First-principles data

## Al4ZrO8 in C2/m, (20-1)-oriented surface
r²SCAN results
ionization potential: 8.15 eV

## Al2Se3 in Cc, (010) surface
r²SCAN results
ionization potential: 5.95 eV

## epsilon-VO(PO4) in Cc, (010) surface
r²SCAN results
ionization potential: 8.40 eV

## AlSiCN in P3m1, (11-20)-oriented surface
GGA-PBEsol results
ionization potential: 5.30 eV

## AlSiS in R-3m, (0001)-oriented surface
r²SCAN results
ionization potential: 4.81 eV

## Cd2In2O5 in R3m, (11-20)-oriented surface
r²SCAN results
ionization potential: 5.80 eV

## tetragonal InTe in I4/mcm, (110) surface
RPBE results
ionization potential: 4.28 eV

## LiAgTiF6 in P-31c, (10-10) surface
r²SCAN results
ionization potential: 6.38 eV

## Au2C3S3 in C2/m, (11-1)-oriented surface
r²SCAN results
ionization potential: 5.41 eV

## ilmenite-type NiTiO3, (10-14)-oriented surface
r²SCAN results
ionization potential: 6.56 eV

## Sc6TeO12 in R-3, (0001) surface
r²SCAN results
ionization potential: 7.01 eV

## TlCu3Se2 in C2/m, (001)-oriented surface
r²SCAN results
ionization potential: 3.50 eV

## CuIn3Sb2Te2 in P-4m2, (001)-oriented surface
r²SCAN results
ionization potential: 5.42 eV

## Sr2Sc2O5 in C2/m, (100)-oriented surface
r²SCAN results
ionization potential: 4.58 eV

## InNbO4 in P2/c, (010) surface
r²SCAN results
ionization potential: 7.31 eV

## Ho2O2Se in P-3m1, (01-11)-oriented surface
r²SCAN+rVV10 results
remark: 4f levels left out
ionization potential: 4.98 eV